DFT results

Compound  System  Method  Remark  Log10 of an upper bound on the rate constant in s⁻¹ (300 °C, in 100 Pa of N2)
gas-phase reaction AlF3 → AlF2 + F  -  a collision-limit estimate on CCSD(T)//PBE0-D3(BJ) with Lindemann falloff  not checked against measurements  -44.7
gas-phase reaction SiCl3OCH3 → SiCl3OCH2 + H  -  a collision-limit estimate on ωB97M-V//PBE0-D3(BJ) with Lindemann falloff  not checked against measurements  -20.1
gas-phase reaction NbI4 → NbI3 + I  -  a collision-limit estimate on ωB97M-V//PBE0-D3(BJ) with Lindemann falloff  not checked against measurements; unsure, as CCSD(T) disagrees  -6.9
gas-phase reaction CH3NC(CH3)NCO → CH3C(N)NCO + CH3  -  a collision-limit estimate on ωB97M(2)//PBE0-D3(BJ) with Lindemann falloff  not checked against measurements  -12.1
gas-phase reaction MoO2Cl → MoO2 + Cl  -  a collision-limit estimate on PBE0-D3(BJ) with Lindemann falloff  not checked against measurements  -26.7
gas-phase reaction HfF3 → HfF2 + F  -  a collision-limit estimate on r2SCAN-D4//PBE0-D3(BJ) with Lindemann falloff  not checked against measurements  -46.7
gas-phase reaction WOI4 → WI4 + O  -  a collision-limit estimate on ωB97M-V//PBE0-D3(BJ) with Lindemann falloff  not checked against measurements; unsure, as CCSD(T) disagrees  -29.9
gas-phase reaction TaCl3 → TaCl2 + Cl  -  a collision-limit estimate on CCSD(T)//PBE0-D3(BJ) with Lindemann falloff  not checked against measurements; a ground state's spin is unsure; the products need a change of spin  -27.9
the gas-phase reaction H2 → 2 H  -  a collision-limit estimate on PBE0-D3(BJ) with Lindemann falloff  not checked against measurements  -30.1
gas-phase reaction Al(CH3CH(CH2)CH3)2I → Al(CH3CH(CH2)CH3)2 + I  -  a collision-limit estimate on ωB97M(2)//PBE0-D3(BJ) with Lindemann falloff  not checked against measurements  -17.2
the gas-phase reaction O2 → 2 O  -  a collision-limit estimate on r2SCAN-D4//PBE0-D3(BJ) with Lindemann falloff  not checked against measurements  -41.3
gas-phase reaction Si(CH3)3(OC(CH3)(CHC(CH3)(O))) → Si(CH3)3(OC(CH3)(CHCO)) + CH3  -  a collision-limit estimate on ωB97M(2)//PBE0-D3(BJ) with Lindemann falloff  not checked against measurements  -13.3
the gas-phase reaction Al(Me-amd)I2 → Al(Me-amd)I + I  Me-amd: N,N'-dimethylacetamidinate  a collision-limit estimate on ωB97M-V//PBE0-D3(BJ) with Lindemann falloff  not checked against measurements  -15.8
the gas-phase reaction Cu(hfac)(vtms) → Cu(vtms) + hfac  hfac: hexafluoroacetylacetonate, vtms: vinyltrimethylsilane, SiC5H12  a collision-limit estimate on CCSD(T)//PBE0-D3(BJ) with Lindemann falloff  not checked against measurements  -25.8
gas-phase reaction CF2CCHC(CF2)OH → CF2CCC(CF2)OH + H  -  a collision-limit estimate on ωB97M-V//PBE0-D3(BJ) with Lindemann falloff  not checked against measurements  -16.8
gas-phase reaction WOF4 → WF4 + O  -  a collision-limit estimate on ωB97M(2)//PBE0-D3(BJ) with Lindemann falloff  not checked against measurements; the products need a change of spin  -45.5